Computed values

When the point defect Zr_{Y} in Y2ScAlN4 in C2/m (substitution level 1/8) is calculated with rev-vdW-DF2 (remark: doubtful: it includes the strain energy of another functional's geometry), the substitution energy E_sub is -0.61 eV.

When the (010) surface of FeBi2F8 in C2/m (t_film = 3.7 Å) is calculated with PBEsol+SOC (remark: doubtful: it includes the strain energy of another functional's geometry), the γ_surf is 0.34 J m-2.

We ran MS-B86bl on Ag3Cu in R-3m (remark: doubtful: it includes the strain energy of another functional's geometry) and found that its formation energy per atom is 0.06 eV/atom.

When the (110) surface of V4MoPt5 in P4/mmm (t_film = 5.7 Å) is calculated with DFT-r2SCAN, the density of states N(E) averaged over approximately E_F ± 0.2 eV is 1.046 states/eV per atom.

When a thin film exposing the (010) face of TiPt2 (around 8 Å in thickness) is calculated with PBEsol+DMFT, the largest long-lived d-shell local moment in the paramagnetic state is 0.397 μB, the instantaneous d-shell moment (maximum over sites) is 1.643 μB and the quasiparticle mass renormalisation is 1.187.

When the (100) surface of La2Ni2Ga in Cmmm (3.9 Å film) is calculated with DFT-r2SCAN, the γ_surf is 1.00 J m-2.

When Mn3Cu3Se8 in R-3m is calculated with DFT-PBEsol, the density of states N(E) averaged over approximately E_F ± 0.4 eV is 0.571 states/eV per atom, the spin polarisation near the Fermi level is -10.22 % and the max. atomic spin moment m_s is 2.599 μB.

When the point defect Cu_{Ru} in Ta2RuSi2 in C2/m (substitution level 1/6) is calculated with DFT-r2SCAN, the substitution energy E_sub is 2.46 eV.

When the (010) surface of BaZnGa in Pnma (9.7 Å film) is calculated with DFT-r2SCAN, the γ_surf is 0.48 J m-2.

We ran rSCAN on the point defect Ti_{Ta} (5-fold site) in KTaO3 in C2/m (25% Ti doping) and found that its M_tot per cell is 1 μB and its max. atomic spin moment m_s is 0.313 μB.

When the (110) surface of Ta5Mo3 in P4/mmm (t_film = 11.4 Å) is calculated with DFT-HSE06, the density of states N(E) averaged over approximately E_F ± 0.2 eV is 0.540 states/eV per atom.

We ran vdW-DF2 on purple gold (AuAl2) (remark: doubtful: it includes the strain energy of another functional's geometry) and found that its formation energy per atom is -0.41 eV/atom. Measurements on it find a formation enthalpy of -30.2 kcal/mol, or -0.437 eV/atom (298 K).

We ran DFT-PBEsol on Cu2ZnIn2S5 in Cm and found that its formation energy per atom is -0.57 eV/atom.

When Cd4ZnSe3S2 in C2 is calculated with v2-sregTM, the computed energy band gap is 1.10 eV.

When the (110) surface of Mg2SSe in I-42d (t_film = 8.2 Å) is calculated with rSCAN, the E_vac − E_VBM is 6.54 eV.

We ran DFT-r2SCAN on the neutral point defect V_{Ga} (site 3 of 3) in Y4Ga3Al in Pmm2 (32-atom supercell) and found that its density of states N(E) averaged over approximately E_F ± 0.4 eV is 0.782 states/eV per atom.

We ran DFT (LDA) on a neutral Ta interstitial in Ba3Sc2TaO9 in P-3m1 (30-atom cell, from the pure elements) (remark: doubtful: it includes the strain energy of another functional's geometry) and found that its E_form is 0.11 eV.

We ran DFT-PBEsol on the (100) surface of NpFe2Si2 in I4/mmm (t_film = 3.9 Å) and found that its density of states N(E) averaged over approximately E_F ± 0.2 eV is 1.130 states/eV per atom and its spin polarisation near the Fermi level is 62.05 %.

When the (110) surface of NbRu5Si4 in P4/mmm (t_film = 6.2 Å) is calculated with DFT-HSE06 (remark: doubtful: it includes the strain energy of another functional's geometry), the γ_surf is 2.24 J m-2.

We ran r²SCAN+SOC on the point defect Sr_{Y} (12-fold site) in Y4CuIn in P21/m (substitution level 1/16) and found that its density of states N(E) averaged over approximately E_F ± 0.4 eV is 0.872 states/eV per atom.

When the neutral point defect Ba_{i} in Ba8Rh3Ag in R-3m (24-atom supercell) is calculated with DFT-PBEsol, the density of states N(E) averaged over approximately E_F ± 0.4 eV is 0.681 states/eV per atom.

We ran TM on the neutral point defect V_{C} (site 2 of 3) in Hf4MoC5 in R-3m (30-atom supercell) and found that its density of states N(E) averaged over approximately E_F ± 0.4 eV is 0.292 states/eV per atom.

We ran DFT-r2SCAN on Sc4SiTe3 in I4/mmm and found that its cell parameter a is 5.766 Å, its lattice parameter c is 11.75 Å, its ρ is 5.023 g cm⁻³, its average nearest-neighbor distance is 2.787 Å and its shortest interatomic contact is 2.615 Å.

When a (10-10) film of Ca6AuSb2 (about 14 Å thick (on the ordered crystal's own axes), with Ba for the outermost Ca) is calculated with DFT-PBEsol, the work function φ is 1.96 eV.